With Boltzmann equation in the hybrid HSE06, we obtain for InV7O18 (P1) (temperature: 300) a mean width of the phonons, as a share of their frequency, at 300 K by the Boltzmann equation in HSE06 of 5.87 % and a share of the lattice thermal conductivity that is tunnelling between modes at 300 K by the Boltzmann equation in HSE06 of 48.08 %.

With Boltzmann equation in the hybrid HSE06, we obtain for Be3CoSe4 (P-43m) (temperature: 300) a mean width of the phonons, as a share of their frequency, at 300 K by the Boltzmann equation in HSE06 of 0.37 % and a share of the lattice thermal conductivity that is tunnelling between modes at 300 K by the Boltzmann equation in HSE06 of 0.56 %.

With Boltzmann equation in the hybrid HSE06, we obtain for tetragonal scheelite BiVO4 (I41/a) (temperature: 300) a mean width of the phonons, as a share of their frequency, at 300 K by the Boltzmann equation in HSE06 of 22.90 %.

Calculations on Cu1 K2 S2 Se2 V1 (Fdd2, No. 43) (temperature: 300) with Boltzmann equation in the hybrid HSE06 yield a mean width of the phonons, as a share of their frequency, at 300 K by the Boltzmann equation in HSE06 of 9.84 %.

With Boltzmann equation in the hybrid HSE06, we obtain for lithium vanadium disulfide (P6_3/mmc, No. 194) (temperature: 300) a mean width of the phonons, as a share of their frequency, at 300 K by the Boltzmann equation in HSE06 of 1.99 % and a share of the lattice thermal conductivity that is tunnelling between modes at 300 K by the Boltzmann equation in HSE06 of 2.31 %.

With Boltzmann equation in the hybrid HSE06, we obtain for Cu1 F6 Os1 (P-1, No. 2) (temperature: 300) a mean width of the phonons, as a share of their frequency, at 300 K by the Boltzmann equation in HSE06 of 3.57 % and a share of the lattice thermal conductivity that is tunnelling between modes at 300 K by the Boltzmann equation in HSE06 of 7.39 %.

Calculations on Al1 B2 Cr1 O6 (R-3, No. 148) (temperature: 300) with Boltzmann equation in the hybrid HSE06 yield a mean width of the phonons, as a share of their frequency, at 300 K by the Boltzmann equation in HSE06 of 0.58 % and a share of the lattice thermal conductivity that is tunnelling between modes at 300 K by the Boltzmann equation in HSE06 of 0.78 %.

With Boltzmann equation in the hybrid HSE06, we obtain for La3 O6 V1 (Cmc2_1, No. 36) (temperature: 300) a mean width of the phonons, as a share of their frequency, at 300 K by the Boltzmann equation in HSE06 of 3.24 % and a share of the lattice thermal conductivity that is tunnelling between modes at 300 K by the Boltzmann equation in HSE06 of 18.76 %.

Calculations on Co1 S4 Zn3 (P-43m, No. 215) (temperature: 300) with Boltzmann equation in the hybrid HSE06 yield a mean width of the phonons, as a share of their frequency, at 300 K by the Boltzmann equation in HSE06 of 1.77 % and a share of the lattice thermal conductivity that is tunnelling between modes at 300 K by the Boltzmann equation in HSE06 of 1.03 %.

With Boltzmann equation in the hybrid HSE06, we obtain for Cs2FeO4 (Pnma) (temperature: 300) a mean width of the phonons, as a share of their frequency, at 300 K by the Boltzmann equation in HSE06 of 28.10 %.

Calculations on Br8 K6 Mg1 (Fm-3m, No. 225) (temperature: 300) with Boltzmann equation in the hybrid HSE06 yield a mean width of the phonons, as a share of their frequency, at 300 K by the Boltzmann equation in HSE06 of 6.86 %.

With Boltzmann equation in the hybrid HSE06, we obtain for Cu1 O2 Pt1 (Pmna, No. 53) (temperature: 300) a mean width of the phonons, as a share of their frequency, at 300 K by the Boltzmann equation in HSE06 of 0.52 % and a share of the lattice thermal conductivity that is tunnelling between modes at 300 K by the Boltzmann equation in HSE06 of 0.20 %.